- NbHfN2 (space group Pbcm, No. 57): r2SCAN ρλ along the worst axis 68.8 ×10⁻¹⁶ Ω m²
- Mg2HfZn6 (space group Immm): r2SCAN ρλ along the worst axis 17.5 ×10⁻¹⁶ Ω m²
- IrMo5Nb6 (space group Immm, No. 71): r2SCAN ρλ along the worst axis 10.7 ×10⁻¹⁶ Ω m²
- Hf2Zr3Rh3 (space group Immm): r2SCAN ρλ along the worst axis 24.0 ×10⁻¹⁶ Ω m²
- Al3AgY4 (space group P4/mmm, No. 123): r2SCAN ρλ along the worst axis 39.6 ×10⁻¹⁶ Ω m²
- SnNbZrC (space group P-3m1, No. 164): r2SCAN ρλ along the worst axis 46.8 ×10⁻¹⁶ Ω m²
- Ga9PdSc2 (space group P4/mmm, No. 123): r2SCAN ρλ along the worst axis 21.4 ×10⁻¹⁶ Ω m²
- Fe2Pd8Sb (space group C2/m): r2SCAN ρλ along the worst axis 20.6 ×10⁻¹⁶ Ω m², transport spin polarisation 47 %
- CrPd2Se6 (space group C2/m, No. 12): r²SCAN+rVV10 ρλ along the worst axis 87.3 ×10⁻¹⁶ Ω m², transport spin polarisation 8 %
- AlLaGe2 (space group Cmcm, No. 63): r2SCAN ρλ along the worst axis 44.8 ×10⁻¹⁶ Ω m²
- VFe5Si4 (space group P4/mmm): r2SCAN ρλ along the worst axis 47.9 ×10⁻¹⁶ Ω m², transport spin polarisation 24 %
- Ta3Nb2W3 (space group Immm): r2SCAN ρλ along the worst axis 10.3 ×10⁻¹⁶ Ω m²
- Ru10V3Sc3B4 (space group Amm2, No. 38): r2SCAN ρλ along the worst axis 31.8 ×10⁻¹⁶ Ω m²
- In5MgTe8 (space group C2, No. 5): r²SCAN+rVV10 ρλ along the worst axis 169 ×10⁻¹⁶ Ω m²
- Rh3LiSi2 (space group P-3m1, No. 164): r2SCAN ρλ along the worst axis 16.6 ×10⁻¹⁶ Ω m²
- Ir3CeB2 (space group P6/mmm, No. 191): r2SCAN ρλ along the worst axis 31.5 ×10⁻¹⁶ Ω m², transport spin polarisation -29 %
- Ba10Ge7O3 (space group P-6m2, No. 187): r2SCAN ρλ along the worst axis 146 ×10⁻¹⁶ Ω m²
- Sr2Ag16In (space group R3m): r2SCAN ρλ along the worst axis 17.3 ×10⁻¹⁶ Ω m²
- SnInSc (space group Cmcm, No. 63): r2SCAN ρλ along the worst axis 19.6 ×10⁻¹⁶ Ω m²
- SnPdAs (space group P2_1/c, No. 14): r2SCAN ρλ along the worst axis 61.7 ×10⁻¹⁶ Ω m²
- In3PdY4 (space group P4/mmm, No. 123): r2SCAN ρλ along the worst axis 29.6 ×10⁻¹⁶ Ω m²
- AlFe14Ti (space group Cmmm, No. 65): r2SCAN ρλ along the worst axis 14.2 ×10⁻¹⁶ Ω m², transport spin polarisation 48 %
- PtFe3Hf2 (space group P6_3/mmc, No. 194): r2SCAN ρλ along the worst axis 42.0 ×10⁻¹⁶ Ω m²
- Au4Sc3Ge2Si2 (space group Immm, No. 71): r2SCAN ρλ along the worst axis 67.8 ×10⁻¹⁶ Ω m²